r2SCAN predicts that an O atom (bonded to 4 Zn; 3.05 Å from the defect) at interstitial H (charge +1; as a hydroxyl; nearest metals Zn at 2.3 Å, Zn at 2.3 Å, Zn at 2.6 Å, Zn at 2.6 Å and Zn at 2.7 Å) in non-crystalline In-Zn oxide of metal composition In:Zn = 1:5 (remark: not checked against measurements; a learned potential made the glass; without the cell's charged background, about 0.2 eV higher per unit of positive charge; with the core hole its sign may differ) has an initial-state O 1s binding energy relative to the average for oxygen in the defect-free film of -0.54 eV and an initial-state O 1s core-level binding energy shift relative to the same atom in the defect-free structure of -0.03 eV.

PBEsol gives a single Mo adatom on Cu(111) with 0.25 ML Cr substituted into the top layer (remark: functionals disagree on its spin; the added element's arrangement is assumed) a nearest-neighbour distance to Cu at the saddle point for the most facile hop of 2.38 Å, an elevation above the unadsorbed surface's outermost atom at the activated state of the easiest hop of 1.68 Å, a QTAIM (Bader) charge at the saddle point of the lowest-barrier hop of 0.26 e and an unsigned Hirshfeld spin moment of the adatom in the transition state for the easiest hop of 3.07 μ_B.

transition-state theory on RPBE//r2SCAN+rVV10 predicts that the reaction Et* → CH2=CH2* + H* (ligand's decomposition on a metal; following C2H6 → Et* + H) on uncovered W(110) surface (1.13 nm² slab cell) has a log10 of the rate constant in s⁻¹ at 100 °C of 10.3, a log10 of the rate constant in s⁻¹ at 200 °C of 10.8, a log10 of the rate constant in s⁻¹ at 300 °C of 11.2 and a log10 of the rate constant in s⁻¹ at 400 °C of 11.5.

HSE06-D3(BJ)//r2SCAN+rVV10 predicts that the reaction O-H* + (O)2InMe* → (O)3In* + CH4 (later ligand exchange; following O-H* + InMe3 → O-InMe2* + CH4 and then O-H* + O-InMe2* → (O)2InMe* + CH4; the grafted In is bonded to three O of the surface) on bixbyite In2O3(111) ALD starting surface with 3.4 bridging hydroxyls (OH) per nm² (1.78 nm² slab cell) (remark: not checked against measurements; charge probably enters the slab's conduction band, so it's sensitive to the k-mesh and method; may be largely strain) has a product desorption energy of 0.27 eV.

HSE06 predicts that a substitutional aluminum atom paired with a substitutional nitrogen atom in diamond-cubic Ge (μ_tot(q = -1) = 1 μB, μ_tot(q = -2) = 0 μB) (remark: one charge is never the lowest (negative U); such energies were too low in their lab check) has an E_opt (vertical), electron photoionization to the conduction band from charge -2 of 0.63 eV and an Eem^vert (h⁺ capture, initial q = -2) of 0.16 eV.

LDA gives a bilayer of GaSe-type GaInSe2 (Se-In-Ga-Se from the bottom) on GaSe-type GaInSe2 (Se-Ga-In-Se from the bottom) sliding from AbbA BccB to AbbA CaaC stacking (sites labeled bottom to top, uppercase for anions and lowercase for cations) (remark: the same calculation in r2SCAN+rVV10 missed its lab check) a shear soliton width (Frenkel-Kontorova model) of 3.84 nm.

HSE06 gives Mo on Ti's site in rutile TiO2 (P42/mnm) (charge 0, spin 1, about C2h symmetry, nucleus: Ti with 6 O at 1.93 to 2.00 Å, 3.59 Å from the atom with the most spin, mean of 2 alike) a spin density integrated over the atom's Voronoi cell of 0.017 electrons, an atomic s spin population ρs (PAW sphere) of 0.001 electrons, a spin-up minus spin-down p occupation in the atom's PAW sphere of 0.001 electrons and a d contribution to the site's PAW-sphere spin magnetisation of 0.017 electrons.

RPBE//rev-vdW-DF2 gives TiBr4* → TiBr3* + Br* over Al-terminated Al3Ti(110) in the presence of 5.7 C2H5 per nm² (simulation cell of 1.4 nm² in the surface plane) (remark: the barrier may be too high, as the path starts above the reactants' lowest state; the program warned about an electronic state; the layer rearranges into a higher form than its reference, and a lower one may exist; only an estimate, as no saddle converged) an energy of the activated complex relative to the reactant in the gas phase of 2.07 eV.

r2SCAN predicts that an In atom (bonded to 5 O; 2.82 Å from the defect) at two interstitial H from a split H2 (charge 0; as one H on metal and a hydroxyl; the metals nearest to either H are Zn at 1.6 Å, Zn at 2.5 Å, In at 2.6 Å, In at 2.6 Å and In at 2.8 Å) in amorphous In-Ga-Zn oxide (In:Ga:Zn = 1:1:2) (remark: such values missed their lab check, which had only other elements; a learned potential made the glass) has a ¹¹⁵In NQCC (C_Q) of -141 MHz and a quadrupolar asymmetry of 0.65.

ωB97M-V//ωB97X-D3(BJ) gives gaseous Co(Me-amd)(NH2NH) (Me-amd: N,N'-dimethylacetamidinate) (remark: a ground state's spin is unsure) a lowest-energy spin multiplicity of 4.

DD-PBE0 on HSE06 geometries predicts that barium incorporated on the hafnium sublattice paired with sulfur incorporated on the oxygen sublattice in monoclinic HfO2 (charge +1, spin 1/2, on the O site with 3 Hf at a mean 2.08 Å, about C1 symmetry, nucleus: O with 4 Hf at 2.12 to 2.29 Å and 1 O at 2.44 Å, 2.78 Å from the atom with the most spin) (remark: this charge is never the stable one) has an a_iso(¹⁷O) of -3.94 MHz, an A_dip(¹⁷O) (A∥ = A_iso + 2A_dip) of -2.20 MHz, a ¹⁷O nuclear quadrupole coupling e²Qq/h of -1.23 MHz and a spin density integrated over the atom's Voronoi cell of 0.013 electrons.

HSE06 predicts that zirconium at an interstitial site in theta-Al2O3 (lowest-energy structure on the migration pathway) (remark: a rival form or path lies close; not checked against measurements) has a lowest eigenvalue of the elastic dipole tensor in charge state +2, with the Fermi level at the VBM (positive for lattice expansion) of 25.3 eV, a middle eigenvalue of the elastic dipole tensor, charge state +2, EF at the valence band maximum (positive for lattice expansion) of 31.9 eV and a P_max(q = +2, EF = E_VBM), largest eigenvalue of the elastic dipole tensor (positive = expansion) of 37.0 eV.

transition-state theory on PBEsol gives a single Cr adatom on the Pd(100) surface (remark: the same calculation in r2SCAN+rVV10 missed its lab check on barriers; the prefactor is assumed, and may be tenfold off) an adatom-surface atom exchange rate per path at 25 °C of 2.7e+06 s⁻¹, an adatom-surface atom exchange rate per path at 100 °C of 4.8e+07 s⁻¹, an adatom-surface atom exchange rate per path at 250 °C of 1.3e+09 s⁻¹ and an adatom-surface atom exchange rate per path at 400 °C of 7.7e+09 s⁻¹.

RPBE on rescaled r2SCAN geometries gives a free-standing (001) nanofilm (thickness 0.55 nm) of ZrSi2 (Cmcm) (3-layer slab at 300 K, current in the [100] direction) (remark: not checked against measurements) a Sharvin conductance per unit width with EF shifted by -0.2 eV of 4.69 G₀/nm, a Sharvin conductance per unit width with EF shifted by -0.1 eV of 4.92 G₀/nm, a Sharvin conductance per unit width with EF shifted by +0.1 eV of 5.38 G₀/nm and a Sharvin conductance per unit width with EF shifted by +0.2 eV of 4.94 G₀/nm.

PBE0-D3(BJ)//ωB97X-D3(BJ) gives the entrance-channel complex of the gas-phase Ti(OH)F3 + H2O → Ti(OH)2F2 + HF protolysis (total electron spin 0) (remark: not checked against measurements) an enthalpy relative to the separated reactants at 298 K of -39.6 kJ mol⁻¹.

HSE06+D3(BJ)//r2SCAN+rVV10 gives Ru_4 on α-cristobalite SiO2(101) with 4.9 Cl/nm² (before reaction with the surface) (remark: the same calculation in r2SCAN+rVV10 missed its lab check; may include a change of the surface itself; rests on an intact structure that is metastable against reacting with the surface; the flat form may be barely stable, or a saddle; the flat form isn't level) an E(heaped or upright) − E(flat-lying) of -0.62 eV.